First-principles data

crystal  system  functional  remark  onset of the O K-edge absorption (where the cross-section reaches 0.25 Mb) [eV]  centroid of the O K-edge absorption (over 528 to 548 eV) [eV]  peak energy of the O K-edge absorption (1st of 2 peaks) [eV]  peak energy of the O K-edge absorption (2nd of 2 peaks) [eV]
low-density amorphous structure of InGaZnO4 at 4.75 grams per cubic centimetre  O atom (of a hydroxyl; neighbours Zn at 2.01 Å (which has 4 O), Ga at 2.15 Å (5 O), In at 2.30 Å (5 O); H at 0.993 Å; 0.99 Å from the defect) at interstitial H (charge +1; as a hydroxyl; nearest metals Zn at 2.5 Å, Ga at 2.6 Å, Zn at 2.6 Å, In at 2.6 Å and In at 2.8 Å), broadening = 1 eV, energy calibrated to expt. ZnO peak  LAK with a full core hole on r2SCAN geometries  such values missed their lab check; a learned potential made the glass  533.67  539.29  535.1  537.9